Computed values

Pd6CuSn2 (P42/mnm), Ni substituting for Pd (13-fold site), 1 in 24 by DFT-PBEsol => energy of substitution 0.7 eV
triclinic Hf2S3Se5Zr2 (P1), Br substituting for Se (BrSe) (site 4 of 5), 1-in-10 replacement by HSE06+D3(BJ) => energy of substitution -0.2 eV
orthorhombic perovskite KNbO3, Ge substituting for Nb (GeNb), 1-in-8 replacement by MACE-MPA-0 (machine-learned potential) => energy of substitution 5.5 eV
langasite-type Ba3Ga3NbO14Si2, Ge substituting for Si (GeSi), 1-in-4 replacement by DFT (r2SCAN) => energy of substitution 3.8 eV
trigonal Al3PdSc3Si2 (P31m), Sn substituting for Si (SnSi), 1-in-6 replacement by DFT (LDA) => energy of substitution 0.8 eV
hexagonal MoS4Ta (P-6m2), I substituting for S (IS) (next to 3 Mo), 1-in-16 replacement by PET-MAD-S 1.6 (machine-learned potential) (remark: doubtful: it includes the strain energy of another functional's geometry) => energy of substitution 1.6 eV
rhombohedral Co4MgTi3 (R-3m), Ni substituting for Co (NiCo) (next to 6 Co, 1 Mg and 7 Ti), 1-in-16 replacement by DFT (r2SCAN) => energy of substitution 0.0 eV
rhombohedral Hf3N8Sc5 (R-3m), B substituting for N (BN) (next to 3 Hf and 3 Sc), 1-in-16 replacement by PET-OMat-S (machine-learned potential) => energy of substitution 3.5 eV
rhombohedral AgNi6S8 (R-3), Br substituting for S (BrS) (next to 1 Ag and 3 Ni), 1-in-16 replacement by DFT-PBEsol => energy of substitution 0.3 eV
monoclinic Cd2MgO4Zn (C2/m), In substituting for Cd (InCd), 1-in-8 replacement by PET-OMat-S (machine-learned potential) => energy of substitution -0.2 eV
orthorhombic HfNb6Ti (Cmmm), vanadium substituting for Nb (next to 2 Hf, 10 Nb and 2 Ti), 1-in-24 replacement by PET-OMat-S (machine-learned potential) => energy of substitution 0.2 eV
cubic AlO6Sr2Zr (Fm-3m), Ti substituting for Zr (TiZr), 1-in-4 replacement by DFT-PBEsol (remark: doubtful) => energy of substitution 0.4 eV
tetragonal C5NTi3V3 (P4/mmm), P substituting for C (P_C) (site 3 of 3), 1-in-20 replacement by DFT-PBEsol => energy of substitution 1.9 eV
orthorhombic AgCu4Ni3 (Pmm2), Cd substituting for Ag (CdAg), 1-in-4 replacement by MACE-MPA-0 (machine-learned potential) => energy of substitution -0.2 eV
tetragonal PbSe2 (I4/mcm), W substituting for Pb (WPb), 1-in-8 replacement by DFT-PBEsol (remark: doubtful) => energy of substitution 2.2 eV
AgCrTiS4 (I212121), Te substituting for S (next to 1 Ag, 2 Cr and 1 Ti), 1 in 16 by DFT-PBEsol => energy of substitution 1.1 eV
triclinic Cd3Hg2Se4Te (P1), Ag substituting for Hg (AgHg) (next to 2 Se and 2 Te), 1-in-6 replacement by r2SCAN+D3(BJ) => energy of substitution 0.8 eV
monoclinic CdHg2Se2Te (Cm), S substituting for Te (STe), 1-in-6 replacement by PET-OMat-S (machine-learned potential) => energy of substitution 0.0 eV
trigonal GeSi10Sn (P3m1), Al substituting for Si (AlSi) (site 9 of 10), 1-in-40 replacement by DFT (r2SCAN) (remark: doubtful) => energy of substitution 0.3 eV
monoclinic As2W (C2/m), Fe substituting for W (FeW), 1-in-12 replacement by DFT (r2SCAN) => energy of substitution 0.8 eV
monoclinic F8Ge2Sn (C2/m), S substituting for F (SF) (site 3 of 3), 1-in-24 replacement by DFT (LDA) (remark: doubtful: it includes the strain energy of another functional's geometry) => energy of substitution 4.1 eV
monoclinic Ba3Ga2Si2 (C2/m), In substituting for Si (InSi), 1-in-10 replacement by r2SCAN+SOC (remark: doubtful: it includes the strain energy of another functional's geometry) => energy of substitution 0.2 eV
Hf3Zr4TaN8 (R-3m), Na substituting for Zr (site 1 of 2), 1 in 8 by DFT-PBEsol => energy of substitution 1.8 eV
V2Pt2S3Se5 (Cm), Te substituting for S (site 2 of 3), 1 in 6 by rVV10 (remark: doubtful: it relaxed to a cell whose proportions differ from the given one's by over 8%) => energy of substitution 0.9 eV
tetragonal Al4Ni2PtRu (P4/mmm), Cu substituting for Ni (CuNi) (site 1 of 2), 1-in-8 replacement by DFT-PBEsol => energy of substitution 0.8 eV
hexagonal In3Mg3PdRh2 (P-62m), Cu substituting for Rh (CuRh), 1-in-6 replacement by DFT (r2SCAN) => energy of substitution 1.1 eV
trigonal PdS (P-3m1), P substituting for S (PS), doped at 1 in 18, biaxially strained by +2% in the (0001) plane by DFT-PBEsol => energy of substitution -0.4 eV
monoclinic Be2Se3Zn (Cc), Sb substituting for Se (SbSe) (site 1 of 3), 1-in-18 replacement by hybrid DFT (HSE06) (remark: doubtful: it includes the strain energy of another functional's geometry) => energy of substitution 3.4 eV
ordered inverse spinel O4TiZn2, Sn substituting for Zn (SnZn) (6-fold site), 1-in-8 replacement by vdW-DF2 (remark: doubtful: it includes the strain energy of another functional's geometry) => energy of substitution 3.3 eV
D022 Pd3V (I4/mmm), Ag substituting for Pd (Ag_Pd) (site 1 of 2), 1-in-24 replacement by hybrid DFT (HSE06) (remark: doubtful: it includes the strain energy of another functional's geometry) => energy of substitution 0.6 eV
triclinic SnY2Zn (P-1), As substituting for Sn (AsSn), 1-in-8 replacement by PET-OMAD-S (machine-learned potential) => energy of substitution -1.0 eV
tetragonal BaCrS2 (P4/nmm), La substituting for Ba (LaBa), 1-in-8 replacement by DFT (r2SCAN) => energy of substitution 0.3 eV